Simulation summary

| Compound | Symmetry | Method | Remark | Formation energy [eV per atom] |
|---|---|---|---|---|
| ordered MgSe₀.₅Te₀.₅ | R3m | PET-MAD-S 1.6+D3(BJ) (machine-learned potential) | - | -1.24 |
| Al₄CuPtTi₂ | Amm2 | PET-MAD-S 1.6 (machine-learned potential) | - | -0.55 |
| Pt₂Mn | Immm | AM05 | not the ground state; doubtful: it includes the strain energy of another functional's geometry | -0.18 |
| Nb2GeC MAX phase | P63/mmc | hybrid DFT (HSE06) | doubtful: it includes the strain energy of another functional's geometry | -0.67 |